With DFT-PBEsol, we obtain for K3BiO3 (P213) (-1.5% biaxial strain in the (111) plane) an energy relative to the unstrained structure of 1.226 meV per atom and a mean in-plane stress σ_∥ (positive = tensile) of -0.557 GPa. Calculations on ordered ZnSn0.5Ge0.5O3 (R3) (+2.4% isotropic strain within the (0001) plane) with PET-OMat-S (machine-learned potential) yield an energy relative to the unstrained structure of 14.16 meV per atom and a mean in-plane stress σ_∥ (positive = tensile) of 8.196 GPa. With LAK, we obtain for half-Heusler TiCoSb (F-43m) (uniaxial [110] strain of +2.4%, laterally clamped) an energy relative to the unstrained structure of 7.413 meV per atom and a uniaxial tensile stress (negative in compression) of 5.643 GPa. With DFT-r2SCAN, we obtain for TiSiO4 (P-6m2) (uniaxial [1-100] strain of +3%) an energy relative to the unstrained structure of 4.737 meV per atom and a uniaxial tensile stress (negative in compression) of 2.566 GPa. Calculations on zinc-blende GaAs (F-43m) (+3% uniaxial strain along [110]) with SevenNet-0 (machine-learned potential) yield an energy relative to the unstrained structure of 4.633 meV per atom and a uniaxial tensile stress (negative in compression) of 2.075 GPa. With PET-OMat-S (machine-learned potential), we obtain for Fe3SnSi (R3m) (+2% biaxial strain in the (0001) plane) an energy relative to the unstrained structure of 9.399 meV per atom and a mean in-plane stress σ_∥ (positive = tensile) of 4.930 GPa. With PBE+D3(BJ), we obtain for Ca3Ga2O5Cl2 (I4/mmm) (uniaxial [110] strain of +1%) an energy relative to the unstrained structure of 0.827 meV per atom and a uniaxial tensile stress (negative in compression) of 1.995 GPa. With MACE-MPA-0 (machine-learned potential), we obtain for ordered HgS0.5Te0.5 (P-4m2) (-0.5% isotropic strain within the (001) plane) an energy relative to the unstrained structure of 0.184 meV per atom and a mean in-plane stress σ_∥ (positive = tensile) of -0.184 GPa. Calculations on K3SbS4 (Cmc2_1) (+2% biaxial strain in (001), no Poisson relaxation) with MACE-MPA-0 (machine-learned potential) yield an energy relative to the unstrained structure of 2.447 meV per atom and a mean in-plane stress σ_∥ (positive = tensile) of 0.601 GPa. With DFT-PBEsol, we obtain for InB2N3 (Cmc2_1) (+1.5% biaxial strain in (100), no Poisson relaxation) an energy relative to the unstrained structure of 8.433 meV per atom and a mean in-plane stress σ_∥ (positive = tensile) of 10.53 GPa. With SevenNet-0 (machine-learned potential), we obtain for MgYAuPb (F-43m) (-1% isotropic strain within the (001) plane) an energy relative to the unstrained structure of 0.124 meV per atom and a mean in-plane stress σ_∥ (positive = tensile) of -0.068 GPa. With non-SCC DFTB (tight binding), we obtain for β-SiC (uniaxial [001] strain of -1.5%) an energy relative to the unstrained structure of 2.634 meV per atom and a uniaxial tensile stress (negative in compression) of -5.328 GPa. Calculations on ScInAl4N6 (Cm) (-0.75% isotropic strain within the (010) plane) with DFT-PBEsol yield an energy relative to the unstrained structure of 1.409 meV per atom and a mean in-plane stress σ_∥ (positive = tensile) of -2.200 GPa. With PET-OMat-S (machine-learned potential), we obtain for ordered In0.5Ga0.5N (P3m1) (+4.5% shear, axes [11-20] and [1-100]) an energy relative to the unstrained structure of 6.392 meV per atom and a shearing stress of 3.231 GPa. With PET-OMAD-S (machine-learned potential), we obtain for IrCo2Cu2Al10 (P4mm) (+2% isotropic strain within the (001) plane) an energy relative to the unstrained structure of 7.344 meV per atom and a mean in-plane stress σ_∥ (positive = tensile) of 3.742 GPa. Calculations on NaMg4Sc (F-43m) (uniaxial [111] strain of +2.4%, laterally clamped) with SevenNet-0 (machine-learned potential) yield an energy relative to the unstrained structure of 2.350 meV per atom and a uniaxial tensile stress (negative in compression) of 1.203 GPa. With non-SCC DFTB (tight binding), we obtain for α-quartz SiO2 (P3121) (+1.5% biaxial strain in the (0001) plane, other dimensions held) an energy relative to the unstrained structure of 1.277 meV per atom and a mean in-plane stress σ_∥ (positive = tensile) of 1.075 GPa. Calculations on a sheet of MoS2 (+2.4% biaxial strain in its plane) with DFT-PBE yield an energy relative to the unstrained structure of 16.84 meV per atom and a mean in-plane 2D stress (positive = tensile) of 3.640 N/m. With DFT-PBE, we obtain for RuAs4 (P2_1/c) (-2% isotropic strain within the (100) plane) an energy relative to the unstrained structure of 9.369 meV per atom and a mean in-plane stress σ_∥ (positive = tensile) of -3.911 GPa. With PET-OMAD-S (machine-learned potential), we obtain for Mg3Al2N4 (C2/c) (+2.4% uniaxial strain along [100], other dimensions held) an energy relative to the unstrained structure of 3.206 meV per atom and a uniaxial tensile stress (negative in compression) of 3.752 GPa. Calculations on rock-salt PbTe (Fm-3m) (+0.5% uniaxial strain along [001]) with GFN1-xTB (tight binding) yield an energy relative to the unstrained structure of 0.766 meV per atom and a uniaxial tensile stress (negative in compression) of 1.560 GPa. With PET-MAD-S 1.6+D3(BJ) (machine-learned potential), we obtain for ordered Zr0.25Ti0.75O2 (P-4m2) (-2.4% isotropic strain within the (001) plane) an energy relative to the unstrained structure of 12.14 meV per atom and a mean in-plane stress σ_∥ (positive = tensile) of -6.706 GPa. Calculations on NaLiVO2 (Cm) (-0.75% uniaxial strain along [010]) with MACE-MPA-0 (machine-learned potential) yield an energy relative to the unstrained structure of 0.275 meV per atom and a uniaxial tensile stress (negative in compression) of -0.862 GPa. With DFT (LDA), we obtain for ordered Ga0.6Al0.4Sb (R3m) (uniaxial [1-100] strain of +3%) an energy relative to the unstrained structure of 6.835 meV per atom and a uniaxial tensile stress (negative in compression) of 2.592 GPa.